Calculated properties

Crystal & Symmetry & Method & Distance from indium to the closest atom in its first coordination shell [Å] & Maximum distance from In to its first-shell neighbors [Å] \\
\hline
In3AlAs4 & Cm & PBEsol & 2.603 & 2.656 \\
monoclinic Al$_{2}$GaIn$_{3}$Sb$_{6}$ & Cm, #8 & PBEsol & 2.780 & 2.821 \\
YScIn2N4 & Cm & r²SCAN & 2.310 & 2.396 \\
monoclinic Ga$_{2}$In$_{4}$P$_{5}$As & Pm, #6 & PBE & 2.553 & 2.671 \\
In3GaAl2N6 & Cm & PBEsol & 2.083 & 2.202 \\
monoclinic InCu$_{2}$ScO$_{4}$ & C2/m, #12 & PBEsol & 2.166 & 2.193 \\
YSc3InN5 & Cm & LDA & 2.253 & 2.418 \\
monoclinic ordered In$_{0.8}$Ga$_{0.2}$P & Cm, #8 & LDA & 2.512 & 2.533 \\
monoclinic Ga$_{2}$In$_{2}$NAs$_{3}$ & Pm, #6 & PBEsol & 2.179 & 2.214 \\